Calculated properties

| crystal | system | method | remark | Ge 3d5/2 core-level binding energy (CLBE, from the surface's pre-adsorption vacuum level, aligned to one measured peak) [eV] | Ge 3d5/2 CLS relative to the substrate component [eV] | initial-state component of the Ge 3d5/2 binding energy shift with respect to the substrate line [eV] | final-state (screening) contribution to the Ge 3d5/2 binding energy shift from the substrate line [eV] |
|---|---|---|---|---|---|---|---|
| Ge(100)-(2×1), with one OH and one H on each dimer, and every OH on the same side of the row | surface Ge atom (bonded to H and 3 Ge; 1.6 Å below the adsorbate-free surface's top heavy atom) beside reacted SiH2I2 (split into H3IO2Si (with H2O2 from the slab, with no bond to the surface), H (on Ge) and I (on Ge)), coverage 0.78 per nm² | r2SCAN ΔSCF on r2SCAN+rVV10 geometries | its lab check passed, but had no case like this; a 3p hole stands in for the 3d one; other products may be lower | 33.93 | 0.08 | -0.07 | 0.15 |